DFT results

A Ga atom (bonded to 4 O; 3.67 Å from the defect) at an O vacancy (charge 0; the missing O was bonded to 1 In, 2 Ga and 1 Zn; nearest metals Zn at 1.5 Å, Ga at 1.7 Å, Ga at 2.3 Å, In at 2.4 Å and Ga at 3.7 Å) in InGaZnO4 in a low-density amorphous state at 5.53 g/cm³ was studied in r2SCAN (remark: such values missed their lab check; a learned potential made the glass), where its ⁷¹Ga quadrupolar coupling constant C_Q equals -19.1 MHz and its electric-field-gradient (EFG) asymmetry η equals 0.87. Within r2SCAN+rVV10, the reaction O-SiMe3* + Sn(NMe2)4 → O-Sn(NMe2)3* + SiMe3(NMe2) (inhibitor's displacement; following O-H* + SiMe3(NMe2) → O-SiMe3* + HNMe2; the grafted Si is bonded to one O of the surface) on α-cristobalite SiO2(101) with 4.9 single silanols per nm² (1.63 nm² cell) is found to have a Bader charge of the reacting O atom at the transition state of -1.59 e, a Bader charge of the reacting Si atom at the transition state of 2.96 e, a Bader charge of the reacting Sn atom at the transition state of 2.13 e and a Bader charge of the reacting N atom at the transition state of -1.37 e.